DFT results

Calculations on a neutral Pd antisite on the La site (PdLa) in La₂IrPd₃Ga₄ (space group P4̄m2) (30 atoms per supercell) with r2SCAN+SOC yield a mean density of states in a window of roughly ±0.4 eV centred on EF of 0.537 states/eV per atom.
With hybrid DFT (HSE06), we obtain for Fe2Co3Pt5 (space group P4/mmm) a mean density of states in a window of roughly ±0.4 eV centred on EF of 0.389 states/eV per atom, a spin polarization ratio near the Fermi energy of -44.74 % and a maximum local spin moment of 3.543 μB.
Calculations on a Ti-for-vanadium substitution (Ti_V) (6-fold site) in V₃Mo₃B₄ (space group C2) (1/9 substitution) with DFT (LDA) yield a mean density of states in a window of roughly ±0.4 eV centred on EF of 0.453 states/eV per atom.
Calculations on the neutral Mg vacancy (VMg) (12-fold site) in SrMg₈Zn₄ (space group C2/m) (26 atoms per supercell) with DFT (PBEsol) yield a mean density of states in a window of roughly ±0.4 eV centred on EF of 0.412 states/eV per atom.
With r2SCAN+rVV10, we obtain for a neutral Ca antisite on the Al site (CaAl) (site 3 of 3) in Ca₂PtPd₃Al₄ (space group P4̄m2) (40 atoms per supercell) a mean density of states in a window of roughly ±0.4 eV centred on EF of 0.429 states/eV per atom.
Calculations on SrZn₂Al₆ (space group P4/mmm) with r2SCAN+SOC (remark: doubtful) yield a mean density of states in a window of roughly ±0.4 eV centred on EF of 0.382 states/eV per atom.
Calculations on Ta substituting for Cu in LaCuO3 (space group R-3c) (1 in 8) with hybrid DFT (HSE06) (remark: doubtful: the cells may differ in a second way, such as a distortion that only some of them made, so their differences needn't come from the stated change) yield a mean density of states in a window of roughly ±0.4 eV centred on EF of 0.067 states/eV per atom.
With r2SCAN+SOC, we obtain for ScZrZn₂ (space group P4/mmm) a mean density of states in a window of roughly ±0.4 eV centred on EF of 0.738 states/eV per atom.
With hybrid DFT (HSE06), we obtain for TaRu₃ (space group C2/m) a mean density of states in a window of roughly ±0.4 eV centred on EF of 0.783 states/eV per atom.
Calculations on Ni₅InTe (space group P4/mmm) with MGGAC yield a mean density of states in a window of roughly ±0.4 eV centred on EF of 0.580 states/eV per atom.
With DFT (r2SCAN), we obtain for Au3Cu12Zn10Ag2 (space group Fmm2) (middle pair) a mean density of states in a window of roughly ±0.4 eV centred on EF of 0.290 states/eV per atom.
Calculations on ZrTaC₂ (space group P3m1) with r2SCAN+SOC yield a mean density of states in a window of roughly ±0.4 eV centred on EF of 0.249 states/eV per atom.